Computed values

| Crystal | Symmetry | Case | Functional | Remark | Highest Γ-point phonon frequency [cm-1] |
|---|---|---|---|---|---|
| Mg5Se2Te3 | I-4m2, no. 119 | - | HISS | without LO-TO splitting | 309 |
| Sn4PbSe5 | R-3m, no. 166 | - | MACE-MPA-0 (machine-learned potential) | without LO-TO splitting | 152 |
| Al8YCa3 | P3m1, no. 156 | - | GGA-PBEsol | without LO-TO splitting | 347 |
| HfAgPO5 | C2/c, no. 15 | - | GGA-PBEsol | without LO-TO splitting | 1059 |
| Mo3Nb2Ta | Amm2, no. 38 | - | GGA-PBEsol | without LO-TO splitting | 253 |
| Mn2YbSb2 | P-3m1, no. 164 | - | MACE-MPA-0 (machine-learned potential) | not the ground state; without LO-TO splitting | 153 |
| Rb2Li2GeO4 | C2/m | - | MACE-MPA-0 (machine-learned potential) | without LO-TO splitting | 691 |
| Sc3Ir2In | P4/mmm | - | PET-OMAD-S (machine-learned potential) | without LO-TO splitting | 296 |
| Al2CaSrSi2O8F2 | C2, no. 5 | (010)-plane biaxial strain: -2.25%, cell clamped out of plane | GGA-PBEsol | without LO-TO splitting | 972 |
| MgI2 | R-3m | - | HSE06+D3 | without LO-TO splitting | 267 |
| CaMg6In2 | P4/mmm | - | GGA-PBEsol | without LO-TO splitting | 249 |
| CuTe | P42/mnm, no. 136 | - | HSE06 hybrid DFT | without LO-TO splitting | 205 |
| Zn3CdSSe3 | P3m1, no. 156 | - | MACE-MPA-0 (machine-learned potential) | without LO-TO splitting | 294 |
| Sn2HfS5Se | Cm, no. 8 | -4.5% strain along the [001] axis, no transverse cell relaxation | rVV10 | without LO-TO splitting | 321 |
| Ni2BaSi2O7 | I4/mmm, no. 139 | - | GGA-PBEsol | not the ground state; without LO-TO splitting | 782 |
| Mg2CaS3 | Immm, no. 71 | - | PET-OMAD-S (machine-learned potential) | without LO-TO splitting | 324 |